DFT results

Cd₃SSeTe [Imm2], +2% (001) biaxial strain, out-of-plane dimension fixed | Stillinger-Weber (force field) | E(ε) − E(0) 7.829 meV per atom | mean in-plane normal stress in the tension-positive convention 2.126 GPa
ordered W₀.₅Mo₀.₅S₂, sheet, in-plane ε_xx = ε_yy = +2.25% | GFN1-xTB (tight binding) | E(ε) − E(0) 11.29 meV per atom | average in-plane stress (tensile positive) 2.540 N/m